Simulation summary

Crystal & Space group & Theory & Valence-band separation Ev1 − Ev2 within the VBM spin channel [eV] \\
\hline
farringtonite-type Co3(PO4)2 & P21/c & r²SCAN+U & 0.00 \\
KHgMnBr5 & C2/c & r²SCAN+U+rVV10 & 0.00 \\
NaCu4O(PO4)2Cl & P21/c & r²SCAN & 0.01 \\
Ca2MnHfO6 & P21/c & r²SCAN+U & 0.00 \\
FeOF & P21/c & r²SCAN+U & 0.00 \\
Cu6SnO8 & Fm-3m & r²SCAN & 0.05 \\
GdTbO2Br2 & P4mm & r²SCAN+rVV10 & 0.04 \\
Li3Y3NpTe8 & R-3m & r²SCAN+rVV10 & 0.00 \\